Calculated properties

At the r2SCAN level, K3 Se6 Ta1 in C2, monoclinic (spin-restricted) shows a crystallographic density D_x of 3.92 g cm⁻³ and a cohesive energy of 3.60 eV atom⁻¹.
According to r2SCAN, Co4 Ni1 Rh1 in P6̄, hexagonal has a crystallographic density D_x of 9.76 g cm⁻³, an energy above the convex hull of competing phases of 13 meV per atom, a cohesive energy of 4.84 eV atom⁻¹ and a DOS at E_F of 0.77 per eV per atom.
At the r2SCAN level, Ca1 La3 O12 V4 in Pm, monoclinic shows a heat of formation of -3.23 eV atom⁻¹.
At the r2SCAN level, Eu2 Hf1 O5 in Imm2, orthorhombic shows a volume of 14.2 A^3/atom.